compound; symmetry; case; method; remark; result
lutetium nickel borocarbide; No. 139; -; r2SCAN; doubtful: the average over energy may be far from the value at the Fermi level itself, and can even change the other way; density of states within about 0.4 eV of the Fermi energy 0.392 states/eV per atom
YPtCd; No. 107; neutral V_{Cd}, 27-site supercell; LDA; -; density of states within about 0.4 eV of the Fermi energy 0.401 states/eV per atom
Sn₃SiGe₄; No. 156; neutral Snᵢ, 32-site supercell; RPBE; -; density of states within about 0.4 eV of the Fermi energy 0.234 states/eV per atom
HfReS₂Se₂; No. 187; P_{Se}, +2.4% biaxial strain in the (0001) plane (indexed on the ordered cell), 1 in 8; rev-vdW-DF2; -; density of states within about 0.4 eV of the Fermi energy 0.448 states/eV per atom
GeSn₇; No. 215; -; PBE; -; density of states within about 0.4 eV of the Fermi energy 0.110 states/eV per atom
Cr3Si-type trimolybdenum silicide; -; neutral V_{Mo}, 32-site supercell; LDA; -; density of states within about 0.4 eV of the Fermi energy 0.510 states/eV per atom
WVS₃Se; No. 156; -; r2SCAN; -; "density of states within about 0.4 eV of the Fermi energy 0.129 states/eV per atom; spin polarisation of the electronic states near the Fermi level -30.42 %; highest spin moment of any atom 0.858 μ_B"
TiTaW2Mo4; R-3m; -; LDA; -; density of states within about 0.4 eV of the Fermi energy 0.588 states/eV per atom
Hf₂TaNbN₄; No. 25; -; PBEsol; -; density of states within about 0.4 eV of the Fermi energy 0.314 states/eV per atom
Sc₆In₂CN; No. 225; Ga_{In}, 1 of 8 replaced; PBE; -; density of states within about 0.4 eV of the Fermi energy 0.346 states/eV per atom
ThPd₂Si₂; No. 139; -; r²SCAN+SOC; -; density of states within about 0.4 eV of the Fermi energy 0.445 states/eV per atom
Li₂Mg₂BiAs; No. 25; neutral V_{Mg} (3-fold site), 36-site supercell; PBE+D3(BJ); -; density of states within about 0.4 eV of the Fermi energy 0.183 states/eV per atom
niobium monoxide; No. 221; -; PBE; -; density of states within about 0.4 eV of the Fermi energy 0.387 states/eV per atom
ZrTaC₂; No. 166; -; PBE; -; density of states within about 0.4 eV of the Fermi energy 0.283 states/eV per atom
WCrPN; No. 156; -; PBEsol; doubtful; density of states within about 0.4 eV of the Fermi energy 0.676 states/eV per atom
Pd; Fm-3m; -; SCAN; -; density of states within about 0.4 eV of the Fermi energy 1.541 states/eV per atom
Ta₃Nb₅N₈; No. 6; neutral V_{N} (site 3 of 4), 32-site supercell; PBEsol; -; density of states within about 0.4 eV of the Fermi energy 0.277 states/eV per atom
Ti₃Cr₂N₅; No. 12; -; LAK; doubtful: the k-mesh, or the interpolation on it, may be too coarse; density of states within about 0.4 eV of the Fermi energy 0.330 states/eV per atom
Hf₇ZrCN₇; No. 1; -; RPBE; -; density of states within about 0.4 eV of the Fermi energy 0.232 states/eV per atom
Si7C; P-4m2; O substituting for C, 1 in 4; GFN1-xTB (tight binding); -; density of states within about 0.4 eV of the Fermi energy 0.057 states/eV per atom
Sc₂PCl₃; No. 123; S_{Cl} (4-fold site), 16.7% S substitution; PBE; doubtful; density of states within about 0.4 eV of the Fermi energy 0.320 states/eV per atom
Mg₃SbAsP₄; No. 215; -; WC; -; "density of states within about 0.4 eV of the Fermi energy 0.242 states/eV per atom; maximum zone-centre vibrational frequency of the computational cell 333.6 cm⁻¹"
Ga₂AsSb; No. 156; S_{As}, 11.1% S substitution; r2SCAN; -; density of states within about 0.4 eV of the Fermi energy 0.148 states/eV per atom
GeSi₂C₂Sn; No. 156; neutral V_{Ge} (site 2 of 2), 48-site supercell; PBE; -; density of states within about 0.4 eV of the Fermi energy 0.092 states/eV per atom